We ran ωB97X-D3(BJ) on gaseous AlCl3(PMe3)⁻ (doublet, in loosely held pieces, anion of: trichloro(trimethylphosphine)aluminium) (remark: the ion is at best metastable) and found that its smallest Al–Cl separation is 2.187 angstrom and its Al–P separation is 5.313 angstrom. When gaseous AlCl3(AsH3)⁺ (doublet, in loosely held pieces, cation of: (arsine)trichloroaluminium) is calculated with ωB97X-D3(BJ) (remark: DFT may falsely share the charge between the ion's pieces), the smallest Al–Cl separation is 2.029 angstrom and the Al–As separation is 3.692 angstrom. When gaseous AlCl2(NHtBu)⁻ (doublet, anion of: (tert-butylamido)dichloroaluminium) is calculated with ωB97X-D3(BJ), the min. Al-Cl distance (centre to ligand) is 2.214 angstrom, the longest centre–ligand distance r_max(Al–Cl) is 2.230 angstrom, the Al–N separation is 1.830 angstrom, the Cl–Al–Cl angle is 108 °, the θ_min(Cl–Al–N) is 103 ° and the max. bond angle Cl-Al-N is 111 °. We ran ωB97X-D3(BJ) on gaseous AlCl3(NMe3)⁺ (doublet, in loosely held pieces, cation of: trichloro(trimethylamine)aluminium) and found that its smallest Al–Cl separation is 2.040 angstrom and its Al–N separation is 4.475 angstrom. We ran ωB97X-D3(BJ) on gaseous AlCl3(OH2) (name: aquatrichloroaluminium) and found that its min. Al-Cl distance (centre to ligand) is 2.089 angstrom, its longest centre–ligand distance r_max(Al–Cl) is 2.109 angstrom, its Al–O separation is 1.951 angstrom, its smallest Cl–Al–Cl bond angle is 117 °, its largest ∠Cl–Al–Cl is 118 ° and its θ_min(Cl–Al–O) is 97 °.